When Fr$_{2}$SbI$_{5}$ in No. 107 is calculated with r2SCAN+rVV10, the enthalpy of formation is -1.06 eV per atom.